Simulation summary

G0W0@ωB97X-D3(BJ)//ωB97X-D3(BJ) run on gaseous GeMe(OH)3, name: trihydroxy(methyl)germane (remark: not checked against measurements) finished: vertical ionization energy from occupied level 9 (counted from the HOMO, degenerate levels as one) = 23.3 eV, vertical ionization energy from occupied level 10 (counted from the HOMO, degenerate levels as one) = 30.7 eV, vertical ionization energy from occupied level 11 (counted from the HOMO, degenerate levels as one) = 31.5 eV